First-principles data

Pt₂NbSe₃Te₃ (space group Cm) by r2SCAN+rVV10 => N(E) within ~0.4 eV of E_F 0.511 states/eV per atom
Zn₇Pt₄Ca₃ (space group P1̄), Cd_Zn defect (next to 3 Pt and 5 Zn), 1 in 14 by r2SCAN+SOC => N(E) within ~0.4 eV of E_F 0.364 states/eV per atom
PdRh₄Sr₂Sb₃ (space group P4̄m2), neutral v_Rh defect (site 3 of 3), 30-atom cell by HSE06 => N(E) within ~0.4 eV of E_F 0.480 states/eV per atom
WMo3P6As2 (space group Cm), Se substituting for P (site 2 of 6), 1 in 18 by BEEF-vdW => N(E) within ~0.4 eV of E_F 0.208 states/eV per atom